{"compound": "beta-Mn2V2O7", "space_group": "C2/m", "method": "HSE06", "remark": "without LO-TO splitting", "ω_max(Γ) [cm-1]": 940}
{"compound": "TaMoN", "space_group": "P4/nmm", "method": "HSE06", "average DOS within approximately ±0.2 eV of the Fermi level [states/eV per atom]": 0.196}